Ca6GaAu7 (No. 1), dopants far apart
functional: r2SCAN+SOC
density of states within about 0.4 eV of the Fermi energy: 0.461 states/eV per atom

In2Al2N3P (P3m1), neutral P-on-In antisite (4-fold site), 32-atom cell, from the pure elements
functional: PET-OMat-S (machine-learned potential)
defect formation energy: -1.55 eV